Calculated properties

crystal; system; method; remark; lower bound for the imaginary wavenumber at the transition state [1/cm]
α-cristobalite SiO2(101) with 4.9 single silanols per nm²; etch step (*NH)SiF2(CH3) + HCl(g) → *NH2 + SiClF2(CH3)(g) (HCl breaking the last Si-N back bond), 1.63 nm² cell; r²SCAN+rVV10; "the saddle covers only a later part of the step; so low a frequency is only rough"; 62